DFT results

r2SCAN meta-GGA predicts that Br trapped at a vacancy of Al in tetragonal TiAl (titanium aluminide) in P4/mmm (8 Ti and 4 Al around the bromine atom) (remark: not checked against measurements; run without spin, though r2SCAN would give the crystal moments) has an interstitial Br–vacancy binding energy without zero-point correction (positive = attractive) of 4.70 eV and a ZPE-corrected binding energy of interstitial bromine to the vacancy (positive for attraction) of 4.72 eV.